DFT results

At the rev-vdW-DF2 level, VSn2PtS8 (P2/m) shows a calculated band gap Eg of 0.00 eV. At the MACE-MPA-0 (machine-learned potential) level, TiNi6P (P4/mmm) shows a volume per atom of 11.2 Å³/atom. According to PBEsol, YScIn2N4 (R3m) has an average electron effective mass of 0.38 m_0. At the LDA level, SnGeSeTe (P21/m) (remark: doubtful) shows an average electron effective mass of 0.17 m_0. According to TASK, IrPtNi3Al5 (P4mm) (under biaxial strain of +2.4% in the (001) plane) has a calculated band gap Eg of 0.00 eV. At the PBEsol level, Fe2Pt (Fd-3m) (spins parallel) shows a density of states within about 0.2 eV of the Fermi energy of 0.795 states/eV per atom and a largest on-site spin moment of 2.306 Bohr magnetons. At the r2SCAN level, CsMnOSe (P4/nmm) (remark: not the ground state) shows a volume per atom of 25.5 Å³/atom. At the PET-MAD-S 1.6 (machine-learned potential) level, ordered Ta8CuAuAl0.5Ga1.5 (I422) (at p = 3 GPa) shows a volume per atom of 16.7 Å³/atom. At the PBEsol level, CoNiInSb (Pmma) (under biaxial strain of +1.5% in the (100) plane) shows a d_max from Ni to its first coordination shell of 2.633 Å and a strain component in the direction normal to (100) of -1.433 %. At the MS-PBEl level, CeMnCuGe2 (I-4m2) shows a net magnetization of 0.90 Bohr magnetons per atom. At the SOGGA level, PdGa6 (P4/mmm) shows a volume per atom of 17.3 Å³/atom. At the MACE-MPA-0 (machine-learned potential) level, CoNi2Si6 (I4/mmm) shows a volume per atom of 13.3 Å³/atom. According to PBEsol, RuO2 (P42/mnm) has a density of states within about 0.2 eV of the Fermi energy of 0.583 states/eV per atom. At the PBEsol level, MnS (P42/mnm) (at p = 5 GPa) shows a volumetric change of -8.835 %. According to PBEsol+U, LaAu2Si2 (P4/nmm) (constrained to the UAu2Si2 lattice) has a density of states within about 0.2 eV of the Fermi energy of 0.284 states/eV per atom. According to HSE06, PuO (R-3m) (+2.4% uniaxial strain along [1-100]) (remark: doubtful: the cells may be in different spin or electronic states, so their differences needn't come from the stated change) has a calculated band gap Eg of 0.00 eV.